First-principles data

When monoclinic HfZr3N4Se2 (space group Cm, No. 8) is calculated with DFT (PBEsol), the mh* (harmonic average over directions) is 0.396 m0, the G_VRH is 83.61 GPa, the E_Hill is 214.1 GPa, the maximum phonon frequency at Γ (simulation cell) is 666.6 cm⁻¹, the ΔE_mix vs. P-3m1 Hf2N2Se and P-3m1 Zr2N2Se is 0.192 meV atom⁻¹ and the Hill-averaged Poisson ratio is 0.280.
We ran DFT (PBEsol) on trigonal CoCu2Pd2 (space group P3m1, No. 156) (under 16 GPa pressure) and found that its net magnetic moment μ is 0.48 μ_B/atom.
When cubic Cs2LiTlCl6 (space group Fm-3m, No. 225) (+1.5% (001) biaxial strain) is calculated with HISS, the theoretical Eg is 3.41 eV.
We ran r2SCAN meta-GGA on tetragonal MnCo5Ni2 (space group I4/mmm, No. 139) (fixed MnCo5Pt2 cell) and found that its wavenumber of the lowest-lying optical phonon at the Brillouin zone centre (negative if imaginary) is 95.17 cm⁻¹.
When tetragonal BaPdTe (space group I4_1md, No. 109) is calculated with HISS, the theoretical Eg is 1.29 eV.
When cubic Cu7Te (space group Fm-3m, No. 225) is calculated with vdW-DF3-opt1, the K0 is 134 GPa.
When tetragonal LaAg2Al2 (space group I4/mmm, No. 139) is calculated with DFT-LDA, the heat of formation is -0.38 eV per atom.
When trigonal TiMoGeC3 (space group P3m1, No. 156) (-0.8% (0001) biaxial strain) is calculated with HISS, the volume is 12.2 Å³/atom.
When Hf3C2N (space group I4/mmm) is calculated with r2SCAN meta-GGA, the K0 is 267 GPa.
We ran HISS on Mg5S2Te3 (space group I-4m2) and found that its volume is 28.6 Å³/atom.
We ran DFT-LDA on tetragonal KGaSiS4 (space group I-4, No. 82) and found that its mh* (harmonic average over directions) is 1.612 m0, its G_VRH is 16.29 GPa, its E_Hill is 41.16 GPa, its second-order elastic constant C11 is 60.64 GPa and its second-order elastic constant C12 is 17.11 GPa.
We ran AM05 on VCl3 (space group R-3c) and found that its net magnetic moment μ is 0.50 μ_B/atom.
We ran DFT (PBEsol) on Ba3MgZn2Cu6 (space group C2/m) and found that its K0 is 48 GPa.
When C49 TiSi2 (-1% (100) biaxial strain) is calculated with SevenNet-0 (machine-learned potential) (remark: without LO-TO splitting), the highest phonon wavenumber at q = 0 (without LO–TO splitting) is 348 cm⁻¹.
We ran DFT (PBEsol) on tetragonal Hf4RuAl (space group I422, No. 97) and found that its mass density is 12.20 g/cm³, its ⟨dNN⟩ is 2.749 angstrom, its length of lattice vector a is 6.580 angstrom, its unit-cell parameter c is 5.293 angstrom and its mean distance between the ruthenium site and the 2 closest atoms is 2.647 angstrom.
When monoclinic BaCF (space group C2/m, No. 12) is calculated with r2SCAN meta-GGA, the length of lattice vector a is 7.717 angstrom, the cell length b is 4.382 angstrom, the unit-cell parameter c is 7.657 angstrom, the mass density is 4.334 g/cm³, the ⟨dNN⟩ is 2.186 angstrom and the interaxial angle β in the conventional cell is 94.80 deg.
When Cs3RbAuBr3 (space group Amm2) is calculated with r²SCAN+D4, the average ε∞ is 2.711 and the n_avg (long-wavelength limit, mean over directions) is 1.646.
We ran DD-RSH-CAM on tetragonal Rb2TiCl4Br2 (space group I4/mmm, No. 139) and found that its theoretical minimum direct band gap is 5.153 eV.
We ran HSE06 hybrid DFT on cubic MnGa (space group Pm-3m, No. 221) and found that its density of states within about 0.2 eV of the Fermi energy is 0.375 states/eV per atom, its DOS spin polarization near EF is -15.77 % and its largest single-site spin moment (m_max) is 4.266 μB.
We ran r2SCAN meta-GGA on tetragonal ZrTaMo2Ge2 (space group P4mm, No. 99) (remark: without LO-TO splitting) and found that its highest phonon wavenumber at q = 0 (without LO–TO splitting) is 269 cm⁻¹.
We ran r²SCAN+SOC on hexagonal TiCu3 (space group P6_3/mmc, No. 194) and found that its volume is 12.8 Å³/atom.
We ran HISS on monoclinic CuAgCdSiS2Te2 (space group C2, No. 5) and found that its volume is 24.9 Å³/atom.
When orthorhombic HfTi3Zr4N2 (space group Fmmm, No. 69) is calculated with MS-B86bl, the volume is 17.0 Å³/atom.
When orthorhombic Ti4CN3 (space group Cmmm, No. 65) is calculated with DFT (PBEsol), the K0 is 293 GPa.